DFT results

crystal; system; method; result
single Zn-for-Rh substitution 3.3 Å deep in Si-terminated RhSi(011) (MnP prototype); indices refer to a cell with b < a < c; rev-vdW-DF2; "z(Zn) − z(top atoms of clean surface) -3.18 Å; Zn displacement from the ideal lattice site 0.15 Å; distance from the zinc atom to its nearest silicon neighbor 2.50 Å; distance from the zinc atom to its nearest rhodium neighbor 2.74 Å; Bader charge on Zn 0.29 e; maximal displacement magnitude among host atoms 0.25 Å"
single Zn-for-Ta substitution 4.2 Å under the terminating Si plane of TaSi2(10-12); -; rev-vdW-DF2; "z(Zn) − z(top atoms of clean surface) -4.05 Å; Zn displacement from the ideal lattice site 0.18 Å; distance from the zinc atom to its nearest silicon neighbor 2.59 Å; distance from the zinc atom to its nearest tantalum neighbor 3.00 Å; Bader charge on Zn 0.27 e; maximal displacement magnitude among host atoms 0.17 Å"